formula & space group & system & functional & remark & result \\
\hline
Sc8FeCu2 & C2/m & - & PBEsol & - & density of states within about 0.4 eV of the Fermi level 0.844 states/eV per atom \\
ZrSSe & Cm, monoclinic & - & HSE06+D3 & - & mean distance from Zr to its 6 nearest neighbours 2.620 Å \\
Ba2GeO4 & I4/mmm & - & r2SCAN & - & volume 14.9 Å³ per atom \\
WAlO$_4$ & C2/m, monoclinic & - & revTPSS & doubtful: it includes the strain energy of another functional's geometry & formation energy -2.44 eV per atom \\
ordered Hf$_{1.5}$Zr$_{0.5}$C & R-3m, rhombohedral & vanadium at the Hf position, site fraction 1/12 & HSE06 & doubtful: it includes the strain energy of another functional's geometry & substitution energy 0.97 eV \\
Li$_{10}$CuAgO$_8$ & C2/m, monoclinic & - & evGW@r²SCAN & - & onset of strong absorption (10 per μm) 5.094 eV; reflectance at 589 nm 8.739 %; refractive index at 589 nm 1.839; extinction coefficient at 589 nm 0.000; refractive index at 193 nm 1.746; extinction coefficient at 193 nm 0.893 \\
Ti6VRh5 & C2/m & Cu substituting for Rh (next to 4 Rh, 8 Ti and 2 V), 1 in 15 & PBEsol & - & density of states within about 0.4 eV of the Fermi level 0.871 states/eV per atom \\
Ba$_5$Ag$_3$ & Fmmm, orthorhombic & neutral interstitial He atom (He$_\text{i}$), 32-atom simulation cell, Ba-rich chemical potentials & PBEsol & - & formation energy 0.69 eV \\
Cs4Pb2Cl4I3Br & Amm2 & - & HSE06 & - & volume 44.6 Å³ per atom \\
YRuSn$_2$ & - & (001) thin film, approximately 11 Å thick, indexed in the ordered unit cell, with In on the outermost Sn sites & PBEsol & - & density of states within about 0.2 eV of the Fermi level 0.636 states/eV per atom \\
Nb$_3$Sb$_2$Te$_5$ & I-43m, cubic & P at the Te position (P$_\text{Te}$) (4-fold site), site fraction 1/20 & PBEsol & - & substitution energy 1.19 eV \\
ordered Ba$_{0.5}$Sr$_{0.5}$AgTeF & P4mm, tetragonal & Y at the Sr position (Y$_\text{Sr}$), site fraction 1/4 & r2SCAN & - & lattice constant a 4.407 Å; lattice constant c 9.794 Å; mean distance from the doped site to its 4 nearest neighbours 2.264 Å; change in volume per atom -0.622 % \\
RhCoAl$_2$ & Fm-3m, cubic & Ru at the Co position (Ru$_\text{Co}$), site fraction 1/8 & PBEsol & - & density of states within about 0.4 eV of the Fermi level 0.350 states/eV per atom \\
RhCo$_2$ (100) & P4/nmm, tetragonal & film 5.2 angstroms in thickness & optPBE-vdW & - & density of states within about 0.2 eV of the Fermi level 1.424 states/eV per atom; spin polarisation near the Fermi level -33.96 %; largest spin moment on one atom 1.894 μB \\
FrRbMnF$_5$ & Pmmm, orthorhombic & Fe at the Mn position (Fe$_\text{Mn}$), site fraction 1/4 & r²SCAN+rVV10 & - & net spin moment of the cell 1 μB; largest spin moment on one atom 4.121 μB \\
Ni7Si3 & C2/m & (100) surface, 17.9 Å film & r2SCAN & - & mean distance to the nearest neighbour 2.312 Å; distance between the film's outermost nuclei 16.48 Å; shortest distance between two atoms 2.273 Å \\
Mg2TaN3 & - & (100) film, about 10 Å thick ({11-20} on the underlying hexagonal axes), with Zn for the outermost Mg & HISS & - & ionization potential 7.01 eV \\
TaNb$_5$AsP$_5$ & P1, triclinic & - & r2SCAN & - & lattice constant a 3.358 Å; lattice constant b 3.358 Å; lattice constant c 17.40 Å \\
ordered Sn$_{0.5}$Ge$_{0.5}$Se & P2$_1$/c, monoclinic & neutral Ge antisite on the Se site (Ge$_\text{Se}$) (next to 2 Ge and 1 Sn), 32-atom host supercell, chemical potentials taken from the elemental phases & r2SCAN & doubtful: it includes the strain energy of another functional's geometry & formation energy 2.34 eV \\
Hf$_3$GeCN & P-3m1, trigonal & - & r²SCAN+SOC & - & formation energy -1.21 eV per atom \\
Rb2PbO3 & Pnma & (100) surface, 9.1 Å film & PBEsol & - & electron affinity 3.90 eV \\
InB$_3$P$_2$As$_2$ & Amm2, orthorhombic & - & TASK & doubtful: the average over energy may be far from the value at the Fermi level itself, and can even change the other way & density of states within about 0.4 eV of the Fermi level 0.019 states/eV per atom \\
Fe$_3$CoNi (110) & P4mm, tetragonal & film 5.2 angstroms in thickness & HISS & - & work function 4.12 eV \\
Ga$_6$P$_3$As$_2$Sb & Pmm2, orthorhombic & neutral Sb self-interstitial (Sb$_\text{i}$), simulation box of 24 atoms & PBEsol & - & calculated gap between filled and empty levels 0.000 eV \\
GdOs$_2$Si$_2$ (100) & I4/mmm, tetragonal & film 4.1 angstroms in thickness & r2SCAN & - & density of states within about 0.2 eV of the Fermi level 0.638 states/eV per atom; spin polarisation near the Fermi level 31.12 %; largest spin moment on one atom 6.775 μB \\
Si6CGe5 & C2 & - & PBEsol & - & volume 18.9 Å³ per atom \\
ordered MoS$_{0.25}$Se$_{0.25}$Te$_{1.5}$ & P1, triclinic & Sc at the Mo position (Sc$_\text{Mo}$) (site 2 of 4), site fraction 1/16 & rVV10 & doubtful: it relaxed to a cell whose proportions differ from the given one's by over 8% & substitution energy -1.63 eV \\
Nb$_7$Ru (100) & I4/mmm, tetragonal & film 4.6 angstroms in thickness & PBEsol & - & work function 4.44 eV \\
CaYCuSTe$_2$ & Cmcm, orthorhombic & Bi at the Te position (Bi$_\text{Te}$), site fraction 1/12 & r2SCAN & - & calculated gap between filled and empty levels 0.000 eV \\
HfZr$_2$Pd & P4/mmm, tetragonal & neutral Pd antisite on the Zr site (Pd$_\text{Zr}$), simulation box of 32 atoms & r2SCAN & - & density of states within about 0.4 eV of the Fermi level 0.872 states/eV per atom \\
Zr2Zn2GaAl & P-6m2 & (11-20) surface, 6.4 Å film & r2SCAN & - & surface energy 1.80 J/m² \\
LiMgLa$_2$Au$_4$Zn$_4$ & C2/m, monoclinic & - & r²SCAN+SOC & doubtful: it includes the strain energy of another functional's geometry & energy of mixing from MgLaAu2Zn2 and LiLaAu2Zn2 in the P-3m1 structure 1.575 meV/atom \\